r2SCAN+U run on FeSiO3 (C2/c) finished: crystallographic density D_x = 3.93 g/cm^3, formation energy with respect to competing phases = 3 meV per atom [expt.: FeSiO3 (ferrosilite (orthorhombic), Pbca): density = 3.9 g/cm³]
r2SCAN+rVV10 run on sulvanite-type copper tantalum telluride finished: crystallographic density D_x = 7.11 g/cm^3, formation energy with respect to competing phases = -72 meV per atom, cohesive energy per atom = 4.11 eV per atom
r2SCAN+rVV10 run on triclinic SiAsS (P-1) finished: crystallographic density D_x = 3.22 g/cm^3, formation energy with respect to competing phases = 67 meV per atom, cohesive energy per atom = 4.01 eV per atom
r2SCAN+rVV10 run on rhombohedral TlGaO2 (R32) finished: crystallographic density D_x = 8.29 g/cm^3, cohesive energy per atom = 4.38 eV per atom
r2SCAN+U run on orthorhombic AgCrVO3F3 (P2_12_12_1) finished: crystallographic density D_x = 4.65 g/cm^3, formation energy with respect to competing phases = 33 meV per atom
r2SCAN+rVV10 run on Be3TeSe2 (Cc) finished: crystallographic density D_x = 4.61 g/cm^3, formation energy with respect to competing phases = 28 meV per atom, cohesive energy per atom = 4.02 eV per atom
r2SCAN+rVV10 run on rhombohedral GaSbTe (R-3m) finished: crystallographic density D_x = 5.49 g/cm^3, formation energy with respect to competing phases = 31 meV per atom, cohesive energy per atom = 3.02 eV per atom
PBEsol run on cubic RbSrAsO3 (P2_13) finished: crystallographic density D_x = 3.97 g/cm^3, formation energy with respect to competing phases = -17 meV per atom